Calculations on an O atom (bonded to 2 Ga and 1 Zn; 3.04 Å from the defect) at an O vacancy holding two H (charge +2; as one H on metal and a hydroxyl; the missing O was bonded to 3 In and 1 Zn; nearest metals In at 2.0 Å, In at 2.3 Å, In at 2.4 Å, Zn at 2.4 Å and Zn at 3.0 Å) in amorphous InGaZnO₄ with LAK on r²SCAN geometries (remark: such values missed their lab check; a learned potential made the glass) yield a ¹⁷O QCC (C_Q) of 3.98 MHz.
Calculations on an O atom (bonded to 3 In and 1 Ga; 2.79 Å from the defect) at an O vacancy (charge +2; the missing O was bonded to 3 In and 1 Ga; nearest metals In at 2.0 Å, In at 2.4 Å, In at 2.7 Å, Ga at 2.9 Å and In at 3.2 Å) in amorphous In-Ga-Zn-O (In:Ga:Zn = 4:2:3) with LAK on r²SCAN geometries (remark: such values missed their lab check; a learned potential made the glass) yield a ¹⁷O QCC (C_Q) of -2.49 MHz.